Calculated properties

When Pt3LiPd (P2/m, no. 10) is calculated with optB88-vdW (remark: doubtful: it includes the strain energy of another functional's geometry), the E_mix (ref. Pt3Pd2 and Pt3Li2, both R-3m) is -64.78 meV per atom.